Computed values

Compound  System  Method  Remark  Smallest bonded Si–Cl distance [Å]  Maximum Si–Cl bond length [Å]  Length of the Si–Si bond [Å]  Height h above the top non-H atom of the adsorbate-free slab [Å]
hydroxylated (-111) face of monoclinic-phase HfO2 bearing 2.3 terminal and 2.3 bridging OH groups per square nanometer  Si atom (bonded to 3 Cl and Si) of intact adsorbed Si2Cl6, surface coverage 0.76 nm⁻²  r²SCAN+rVV10  partly dissociated, with a bond stretched by over 18%; at best metastable, as a reacted form is lower  2.04  2.08  2.36  2.9